In<sub>7</sub>NiSe<sub>8</sub> in No. 8, large pair separation; rVV10 (remark: doubtful: the moment doesn't fit the electron count, so bands are partly filled on this k-mesh); net spin magnetization integrated over the cell 2.222 μ_B; largest on-site spin moment 0.635 μ_B
SbVO<sub>4</sub> in No. 14; r2SCAN meta-GGA (remark: not the ground state); largest on-site spin moment 1.640 μ_B
Mg5Pt6In in Immm, (001) surface, 6.3 Å film; r2SCAN meta-GGA; surface energy per unit area 1.61 J m-2
Pd<sub>2</sub>InGa in No. 123, (110) surface plane, slab thickness = 10.9 Å; vdW-DF-cx; N(E) within ~0.2 eV of E<sub>F</sub> 0.369 states/eV per atom
Hf<sub>3</sub>Zr<sub>2</sub>S<sub>6</sub>Te<sub>4</sub> in No. 1, neutral vacancy on the Te sublattice (site 3 of 4), supercell size: 30 atoms; rVV10 (remark: doubtful: it relaxed to a cell whose proportions differ from the given one's by over 8%); N(E) within ~0.4 eV of E<sub>F</sub> 0.415 states/eV per atom
Ga5PAs3Sb in Cm; PET-OMAD-S+D3(BJ) (machine-learned potential); bulk modulus B<sub>0</sub> 69 GPa
La2Pd2PAsO2 in P4mm, Si substituting for As, 1 in 4; DFT (PBEsol); substitutional energy -0.02 eV
Zr2Zn3 in Fdd2; r2SCAN meta-GGA; lattice parameter a 9.387 Å; b-axis length 13.73 Å; unit-cell parameter c 5.485 Å; density 7.114 g/cm³; mean NN distance 2.607 Å; smallest interatomic separation 2.480 Å
CdSn<sub>2</sub>Te<sub>3</sub> in No. 139, neutral vacancy on the Sn sublattice, 30 atoms per supercell, pure elements as reference; r2SCAN meta-GGA; energy of formation 0.23 eV
Sc<sub>2</sub>Pt<sub>8</sub>As in No. 123, neutral vacancy on the Sc sublattice, 33 atoms per supercell, pure elements as reference; HSE06 hybrid DFT (remark: doubtful: it includes the strain energy of another functional's geometry); energy of formation 6.54 eV
W3TeO12 in R-3; MACE-MPA-0 (machine-learned potential); modulus of rigidity (Hill average) 80.36 GPa; E<sub>VRH</sub> 158.8 GPa; max. Γ phonon freq. (computed cell) 978.9 cm⁻¹; energy of mixing ΔE<sub>mix</sub> (reference states: TeO<sub>3</sub> and WO<sub>3</sub>, both in space group R-3c) 3.398 meV/atom; Hill-averaged Poisson ratio -0.012; polycrystalline P-wave velocity 4.831 km/s
NbRh in No. 51, Ag substituting for Rh (site 1 of 2), 1 out of 12; rev-vdW-DF2 (remark: doubtful: it includes the strain energy of another functional's geometry); substitutional energy 1.61 eV
Rh<sub>2</sub>PtAl in No. 119, neutral vacancy on the Rh sublattice (site 2 of 2), supercell size: 32 atoms; LAK; N(E) within ~0.4 eV of E<sub>F</sub> 0.836 states/eV per atom
CaBi2O6 in P-31m, (11-20) surface, 11.1 Å film; HISS; conduction band minimum below the vacuum level 5.92 eV
WTaAs<sub>3</sub> in No. 12, (100) surface plane, slab thickness = 11.0 Å; r2SCAN meta-GGA; N(E) within ~0.2 eV of E<sub>F</sub> 0.529 states/eV per atom
Ni3C in R-3c, N substituting for C, 1 in 8; HSE06 hybrid DFT; substitutional energy -0.08 eV
La<sub>2</sub>GeI<sub>2</sub> in No. 166, two-dimensional (2D) nanosheet, 1 monolayer; HISS; IP 5.32 eV
In<sub>4</sub>Al<sub>3</sub>As<sub>4</sub>Sb<sub>3</sub> in No. 8, Si substituting for Al (next to 3 As and 1 Sb), 1 out of 9; HSE06 hybrid DFT; theoretical occupied-unoccupied gap 0.000 eV
Hf<sub>3</sub>NbAl<sub>2</sub> in No. 164; HSE06 hybrid DFT (remark: doubtful: it includes the strain energy of another functional's geometry); ΔH<sub>f</sub> -0.32 eV/atom
CaGe<sub>2</sub>O<sub>5</sub> in No. 2, Pt substituting for Ca, 1 out of 4; rSCAN (remark: doubtful: it includes the strain energy of another functional's geometry); substitutional energy 8.63 eV
FeCo<sub>6</sub>Ge in No. 187, neutral Fe on the Co site (site 1 of 2), supercell size: 24 atoms; DFT (PBEsol); N(E) within ~0.4 eV of E<sub>F</sub> 1.269 states/eV per atom; degree of spin polarisation around E<sub>F</sub> -32.76 %; net spin magnetization integrated over the cell 31.21 μ_B; largest on-site spin moment 2.409 μ_B
Ca<sub>10</sub>Bi<sub>4</sub>O<sub>3</sub> in No. 139, N substituting for O (6-fold site), 1 out of 6; r2SCAN meta-GGA (remark: doubtful); N(E) within ~0.4 eV of E<sub>F</sub> 0.341 states/eV per atom
Hg<sub>3</sub>STe<sub>2</sub> in No. 5, Sb substituting for Te, 1 out of 8; vdW-DF2 (remark: doubtful: it includes the strain energy of another functional's geometry); substitutional energy 0.76 eV
In<sub>4</sub>Sn in No. 125, (100) surface plane, slab thickness = 12.9 Å; PET-OMAD-S (machine-learned potential); surface energy per unit area 0.54 J m-2
Sc<sub>3</sub>AsSe<sub>2</sub> in No. 12; PET-MAD-S 1.6 (machine-learned potential); ΔH<sub>f</sub> -1.79 eV/atom
InAlTe<sub>3</sub> in No. 9, (010) surface plane, slab thickness = 12.9 Å; DFT (PBEsol); surface energy per unit area 0.36 J m-2
LaScZn<sub>2</sub> in No. 123, (110) surface plane, slab thickness = 4.9 Å; DFT (PBEsol); theoretical E<sub>gap</sub> 0.00 eV
Rh<sub>5</sub>Pt<sub>7</sub> in No. 12, Pd substituting for Pt (next to 6 Pt and 6 Rh), 1 out of 21; DFT (PBEsol); substitutional energy 0.12 eV
Hf<sub>2</sub>AlN MAX phase; HSE12; N(E) within ~0.4 eV of E<sub>F</sub> 0.265 states/eV per atom
NbMoNi<sub>2</sub>Al<sub>4</sub> in No. 115; BEEF-vdW; N(E) within ~0.4 eV of E<sub>F</sub> 0.850 states/eV per atom
ZrNi<sub>4</sub>Ga in No. 216, Cd substituting for Ga, 1 out of 4; r2SCAN+SOC; substitutional energy 0.43 eV
Ba<sub>3</sub>Pt<sub>7</sub>Pd<sub>2</sub> in No. 12, neutral vacancy on the Pt sublattice (7-fold site), supercell size: 36 atoms; r2SCAN meta-GGA; average nearest-neighbor outward relaxation at the defect site 0.039 Å; maximum atomic displacement in the host lattice 0.187 Å